wurtzite GaN in P63mc, B on Ga's site next to a vacancy of Ga, charge 0, spin 3/2, about C1 symmetry, nucleus: Ga with 4 N at 1.92 to 1.95 Å, 5.44 Å from the atom with the most spin
functional: PBEsol on HSE06 geometries
quadrupole coupling eQVzz/h of ⁶⁹Ga: 10.5 MHz
net spin on the atom (in its Voronoi cell): -0.002 electrons

β-Ga2O3 in C2/m, vacancy of Ga, charge -2, spin 1/2, on the Ga site with 4 O at a mean 1.84 Å, about Cs symmetry, nucleus: Ga with 4 O at 1.83 to 1.87 Å, 4.29 Å from the atom with the most spin
functional: DD-PBE0 on HSE06 geometries
remark: the state is in doubt
quadrupole coupling eQVzz/h of ⁶⁹Ga: 15.5 MHz
net spin on the atom (in its Voronoi cell): 0.000 electrons